Task: estimate the GGA-PBE result for CaCuV$_4$O$_{12}$ (space group P$\bar{1}$) ((001) in-plane biaxial strain of -0.75%).
Answer: maximum distance from O to its first-shell neighbors 2.331 Å and strain perpendicular to the (001) plane 0.277 %

Q: What does LDA give for Ge$_3$N$_4$ (space group P31c) ((0001) in-plane biaxial strain of +3%)?
A: The calculated lowest direct bandgap is 1.640 eV.

Q: What does AM05 give for In$_3$GaAsBi$_3$ (space group Pmm2) (cell parameters taken from In$_3$GaAsSb$_3$) (remark: doubtful)?
A: The density of states within about 0.2 eV of the Fermi energy is 0.074 states/eV per atom.

Q: What does PET-OMAD-S (machine-learned potential) give for ordered YSc$_{0.5}$In$_{0.5}$N$_2$ (space group Cm) (remark: without LO-TO splitting)?
A: The ω$_{max}$(Γ) is 585 1/cm.

Q: What does LDA give for a sheet of GeO?
A: The max. Γ phonon freq. (computed cell) is 602.6 1/cm.

Task: estimate the GGA-PBE result for S (space group Pm$\bar{3}$m) ([111] axis strained uniaxially by +1%) (remark: doubtful: the k-mesh, or the interpolation on it, may be too coarse).
Answer: strain energy E$_s$ -0.277 meV/atom and applied uniaxial stress (σ > 0 for tension) -0.082 GPa

Task: estimate the GGA-PBEsol result for L12 Pt$_3$Al (+1.6% biaxial strain parallel to (001), zero out-of-plane strain).
Answer: calculated E$_g$ 0.00 eV

Task: estimate the GGA-PBEsol result for TaNbO5 (space group P2/m) (remark: doubtful).
Answer: hole conductivity effective mass (directional harmonic mean) 5.138 mₑ

Task: estimate the GGA-PBEsol result for Li2FeNiO4 (space group I-4m2).
Answer: average volume per atom 8.1 A^3/atom

Q: What does MACE-MPA-0 (machine-learned potential) give for PtCo$_3$GeSi$_3$ (space group Pm) ((001) in-plane biaxial strain of +1.2%)?
A: The average volume per atom is 13.1 A^3/atom.

Task: estimate the PET-OMat-S (machine-learned potential) result for WMoN3F3 (space group Cm) (+1.2% biaxial strain in the (100) plane).
Answer: strain energy E$_s$ 3.283 meV/atom and mean in-plane normal stress in the tension-positive convention 2.549 GPa

Q: What does SevenNet-l3i5 (machine-learned potential) give for ordered SiS$_{0.25}$Se$_{1.75}$ (space group C2) (remark: without LO-TO splitting)?
A: The ω$_{max}$(Γ) is 462 1/cm.

Task: estimate the GGA-PBE result for Y$_2$CoSn$_8$ (space group P4/mmm).
Answer: density of states within about 0.4 eV of the Fermi energy 0.544 states/eV per atom

Q: What does r²SCAN give for AlBSb$_2$ (space group P3m1) (remark: doubtful: the result may have an error that comes from the set-up or the analysis)?
A: The mean first-shell distance at the Sb site is 2.469 Å.

Task: estimate the GGA-PBE result for NiSi (space group Pmmn) (at 4 GPa).
Answer: density of states within about 0.2 eV of the Fermi energy 0.282 states/eV per atom and Fermi-surface average of v$_F$ 5.860 10⁵ m/s

Task: estimate the GGA-PBEsol result for FeNiB$_2$ (space group Pmc2$_1$).
Answer: ρ$_{calc}$ 7.363 g cm⁻³ and average nearest-neighbor distance 1.950 Å

Q: What does GGA-PBE give for Ga$_2$Al$_2$N$_3$As (space group R3m)?
A: The average volume per atom is 13.5 A^3/atom.

Task: estimate the GGA-PBEsol result for B$_2$NP (space group P3m1) (ε = +3% along [0001], all other strain components zero).
Answer: strain energy E$_s$ 15.10 meV/atom and applied uniaxial stress (σ > 0 for tension) 17.91 GPa

Task: estimate the GGA-PBEsol result for ordered PbHf$_{0.5}$Ti$_{0.5}$O$_3$ (space group R3m) ((11$\bar{2}$0) in-plane biaxial strain of +1.5%).
Answer: unit cell dimension a 5.729 Å, c-axis length 14.28 Å, ρ$_{calc}$ 9.164 g cm⁻³, average nearest-neighbor distance 2.055 Å, shortest Hf–neighbor distance in the first coordination shell 1.999 Å and maximum distance from Hf to its first-shell neighbors 2.200 Å

Task: estimate the PBE+U result for Mn4Co3O8 (space group C2/m).
Answer: formation energy per atom -1.69 eV per atom

Q: What does PET-OMAD-S (machine-learned potential) give for ordered Mg$_{0.25}$Zn$_{0.75}$O (space group P3m1) ((0001) in-plane biaxial strain of -1.2%)?
A: The average volume per atom is 11.7 A^3/atom.

Task: estimate the GGA-PBE result for ScInGa$_2$O$_6$ (space group P$\bar{3}$m1).
Answer: softest optical mode frequency at q = 0 (negative if unstable) 92.57 1/cm

Q: What does GGA-PBEsol give for TiCrN$_2$ (space group R$\bar{3}$m) (external pressure of 6 GPa)?
A: The total magnetic moment per atom is 0.50 μ_B/atom.

Q: What does GGA-PBE give for ordered Cs$_{0.5}$Li$_{0.5}$BiO$_3$ (space group R32) (remark: doubtful: it includes the strain energy of another functional's geometry)?
A: The formation energy per atom is -0.92 eV per atom.

Q: What does GGA-PBEsol give for Sr2ZrHfO6 (space group Amm2) (started as Amm2)?
A: The formation energy per atom is -3.40 eV per atom.

Q: What does GGA-PBEsol give for K$_2$ScCuI$_6$ (space group Fm$\bar{3}$m) (cell parameters taken from K$_2$YCuI$_6$)?
A: The calculated E$_g$ is 1.49 eV.

Q: What does GGA-PBEsol give for L10 PtNi (space group P4/mmm) (external pressure of 8 GPa)?
A: The average volume per atom is 12.4 A^3/atom.

Q: What does LDA give for 1T-NbTe$_2$ (space group P$\bar{3}$m1)?
A: The density of states within about 0.2 eV of the Fermi energy is 0.659 states/eV per atom.

Task: estimate the MACE-MPA-0 (machine-learned potential) result for CuPt-ordered GaP$_{0.5}$As$_{0.5}$ (space group R3m) (cell parameters taken from Al$_2$PAs).
Answer: softest optical mode frequency at q = 0 (negative if unstable) 74.25 1/cm

Q: What does CHGNet 0.3.0 (machine-learned potential) give for GaBAs2 (space group R3m) (+2% biaxial strain in the (10-10) plane, other dimensions held)?
A: The strain energy E$_s$ is 7.318 meV/atom and the mean in-plane normal stress in the tension-positive convention is 2.991 GPa.

Task: estimate the MACE-MPA-0 (machine-learned potential) result for NiRh$_2$ (space group Immm).
Answer: formation energy per atom 0.03 eV per atom

Q: What does r²SCAN give for Ba2AsVO6 (space group Amm2) (remark: doubtful: it includes the strain energy of another functional's geometry)?
A: The formation energy per atom is -2.45 eV per atom.